1. orthorhombic Cd2Zn2SeTe3 (space group Pmm2, No. 25): LDA (remark: doubtful: it includes the strain energy of another functional's geometry) formation energy per atom -0.4 eV atom⁻¹
2. monoclinic AlIn2NP2 (space group Pm, No. 6): MACE-MPA-0 (machine-learned potential) formation energy per atom -0.2 eV atom⁻¹
3. monoclinic In2GaSe3 (space group Cm, No. 8): PBE+D3(BJ) formation energy per atom -0.5 eV atom⁻¹
4. L12 TaCo3: LDA (remark: doubtful: it includes the strain energy of another functional's geometry) formation energy per atom -0.3 eV atom⁻¹
5. wurtzite gallium monophosphide (space group P6_3mc, No. 186): GGA-PBE formation energy per atom -0.4 eV atom⁻¹ [experiment: GaP (sphalerite, F-43m): formation enthalpy -24.4 kcal/mol (298 K, dissociation pressure)]
6. monoclinic KTiZrSnO6 (space group Cm, No. 8): r²SCAN (remark: doubtful: it includes the strain energy of another functional's geometry) formation energy per atom -2.5 eV atom⁻¹
7. monoclinic AuIn (space group Pm, No. 6): r²SCAN formation energy per atom -0.2 eV atom⁻¹ [experiment: AuIn (phase not stated): formation enthalpy -10.8 kcal/mol (298.15 K)]
8. tetragonal MoGeSi (space group I4mm, No. 107): GGA-PBEsol formation energy per atom -0.4 eV atom⁻¹
9. NiAs2 (space group Fm-3m): GGA-PBE formation energy per atom -0.1 eV atom⁻¹
10. rhombohedral Bi2Te2Se (space group R-3m, No. 166): r²SCAN+D3(BJ) (remark: doubtful: it includes the strain energy of another functional's geometry) formation energy per atom -0.3 eV atom⁻¹ [experiment: formation enthalpy -112 kJ/mol, or -0.232 eV/atom]
11. monoclinic Hf3S5Se (space group Cm, No. 8), two-dimensional crystal, 1-layer slab: rVV10 (remark: doubtful: it includes the strain energy of another functional's geometry) formation energy per atom -1.5 eV atom⁻¹
12. Cd4TeSSe2 (space group Cm): GGA-PBE formation energy per atom -0.6 eV atom⁻¹
13. tetragonal LaRhSi3 (space group I4mm, No. 107): GGA-PBE (remark: doubtful: it includes the strain energy of another functional's geometry) formation energy per atom -0.8 eV atom⁻¹
14. trigonal Cs3Sn2PbI9 (space group P-3m1, No. 164): r²SCAN formation energy per atom -1.2 eV atom⁻¹
15. güggenite (MgCu2O3): MACE-MPA-0 (machine-learned potential) formation energy per atom -1.4 eV atom⁻¹
16. scacchite (manganous chloride) (space group R-3m, No. 166), two-dimensional crystal, 1-layer slab: LDA (remark: not the ground state; doubtful: it includes the strain energy of another functional's geometry) formation energy per atom -1.0 eV atom⁻¹
17. monoclinic AsP (space group C2, No. 5), two-dimensional crystal, 1-layer slab: r²SCAN+D3(BJ) (remark: doubtful: it includes the strain energy of another functional's geometry) formation energy per atom 0.2 eV atom⁻¹
18. monoclinic Zr2TiSi3O12 (space group P2, No. 3): MACE-MPA-0 (machine-learned potential) formation energy per atom -3.1 eV atom⁻¹
19. monoclinic PdPtSe4 (space group P2_1/c, No. 14): GGA-PBEsol formation energy per atom -0.3 eV atom⁻¹
20. monoclinic Ru2GeSi (space group P2_1, No. 4): GGA-PBE formation energy per atom -0.4 eV atom⁻¹
21. trigonal GeSiC (space group P3m1, No. 156): PET-OMAD-S (machine-learned potential) formation energy per atom 0.4 eV atom⁻¹
22. monoclinic Pd2PtCo3O6 (space group C2/m, No. 12): r²SCAN (remark: doubtful: it includes the strain energy of another functional's geometry) formation energy per atom -1.1 eV atom⁻¹
23. orthorhombic AuSn2Sb2 (space group Aea2, No. 41): SevenNet-l3i5 (machine-learned potential) formation energy per atom 0.0 eV atom⁻¹
24. trigonal CV2 (space group P-3m1, No. 164): GGA-PBEsol formation energy per atom -0.5 eV atom⁻¹ [experiment: CV2 (β, hexagonal, P63/mmc): formation enthalpy -147.4 kJ/mol (298 K)]
25. orthorhombic NaLiBa5CaN2 (space group Amm2, No. 38): r²SCAN (remark: doubtful: it includes the strain energy of another functional's geometry) formation energy per atom -0.4 eV atom⁻¹
26. PtTe (space group R-3m): r²SCAN (remark: doubtful: it includes the strain energy of another functional's geometry) formation energy per atom -0.4 eV atom⁻¹
27. monoclinic Fe3NiSb7As (space group Pm, No. 6): PET-OMat-S (machine-learned potential) formation energy per atom -0.1 eV atom⁻¹
28. Rb2AgInBr3Cl3 (space group Fmm2): SCAN (remark: doubtful: it includes the strain energy of another functional's geometry) formation energy per atom -1.5 eV atom⁻¹
29. monoclinic La2InGa11 (space group Cm, No. 8): PET-OMat-S (machine-learned potential) formation energy per atom -0.3 eV atom⁻¹
30. rhombohedral Sc2AlInO6 (space group R3, No. 146): GGA-PBE formation energy per atom -3.0 eV atom⁻¹
31. monoclinic Sc2Ge4TaNbO16 (space group C2, No. 5): GGA-PBEsol formation energy per atom -2.5 eV atom⁻¹
32. hexagonal molybdenum monoarsenide (space group P6_3/mmc, No. 194): LDA (remark: doubtful: it includes the strain energy of another functional's geometry) formation energy per atom -0.3 eV atom⁻¹